Compound & Symmetry & System & expt. & Method & Remark & Ionization energy [eV] \\
\hline
(10-10) K2GeF6 surface & No. 164 & 14.6-Å-thick slab & - & HSE06@PBE & - & 9.20 \\
AlIn5TeSe3S2 & - & nanosheet & - & PBE & doubtful & 5.72 \\
(111) cubic Li2S surface & - & 6.6-Å-thick slab & - & PBEsol & - & 4.76 \\
(100) Ga3As2Sb surface & No. 44 & 4.1-Å-thick slab & - & PBEsol & - & 5.07 \\
Cs2HfS3 & P21/m & (010) surface, 5.8 Å film & - & PBEsol & - & 4.22 \\
(100) t-ZrO2 surface & - & 9.1-Å-thick slab & - & PBE & - & 5.07 \\
(001) Ta2O5 surface & No. 12 & 3.4-Å-thick slab & - & HSE06@PBE & - & 6.43 \\
(010) LiAgCo2O4 surface & No. 12 & 5.7-Å-thick slab & - & PBE & - & 4.42 \\
ScAlO3 & R3c & (11-20) surface, 5.1 Å film & - & PBEsol & - & 6.39 \\
Nb2SeS3Br4 & Cm & sheet, 2 layers & - & r2SCAN+D3(BJ) & - & 5.77 \\
(100) ordered Ge0.5Si0.5O2 surface & No. 65 & 9.1-Å-thick slab & - & PBEsol & - & 7.80 \\
(001) HfOS surface & No. 198 & 11.3-Å-thick slab & - & LDA & - & 5.16 \\
(010) SnGeSiN4 surface & No. 11 & 7.9-Å-thick slab & - & HSE03 & - & 6.23 \\
(11-20) InAl2Sb3 surface & No. 156 & 8.9-Å-thick slab & - & HSE06@PBE & - & 5.09 \\
(010) AlBN2 surface & No. 26 & 5.0-Å-thick slab & - & PBEsol & - & 6.11 \\
ordered InSe0.5S0.5 & No. 186 & nanosheet, number of layers: 2 & - & PBE+D3 & doubtful & 5.67 \\
SnSb2Te4 & No. 166 & nanosheet, layer count 1 & - & HSE03 & - & 5.04 \\
(010) NbVO5 surface & No. 8 & 5.5-Å-thick slab & - & HSE03 & - & 7.44 \\
2H-WSSe & P63mc & sheet, 3 layers & - & LDA & doubtful & 4.04 \\
(110) zircon-type BNbO4 surface & - & 8.9-Å-thick slab & - & PBE & - & 7.86 \\
(110) zinc-blende TiC surface & No. 216 & 6.7-Å-thick slab & - & PBEsol & - & 3.80 \\
quartz (SiO2) & No. 152 & (0001)-oriented surface, 12.7-Å-thick slab & SiO2 (amorphous): ionisation energy = 9.4 eV & HSE06 & - & 9.59 \\
(100) Ga2AlPAs2 surface & No. 119 & 7.9-Å-thick slab & - & PBE+D3 & - & 5.20 \\
As2Se3 & No. 12 & nanosheet, number of layers: 2 & - & r2SCAN+D3(BJ) & - & 5.31 \\
(010) Ga3AlP2As2 surface & No. 8 & 9.8-Å-thick slab & - & PBE & - & 5.24 \\
AgGaSeTe & P3m1 & (11-20) surface, 7.7 Å film & - & LDA & doubtful: the cells may differ in a second way, such as a distortion that only some of them made, so their differences needn't come from the stated change & 5.58 \\
(11-20) Zn3S2Se surface & No. 156 & 5.8-Å-thick slab & - & PBE & - & 5.85 \\
marcasite-type OsP2 & Pnnm & (010) surface, 5.9 Å film & - & LAK & - & 5.33 \\
MoSe2 & - & nanosheet & - & PBEsol & - & 5.36 \\
(010) PbZnS2 surface & No. 8 & 3.8-Å-thick slab & - & PW91 & doubtful: the cells may differ in a second way, such as a distortion that only some of them made, so their differences needn't come from the stated change & 5.58 \\
(11-20) ordered Mg0.5Zn0.5O surface & No. 166 & 6.0-Å-thick slab & - & PBE & - & 4.62 \\
Ga3Se2S & No. 8 & nanosheet, layer count 1 & - & PBE & - & 5.95 \\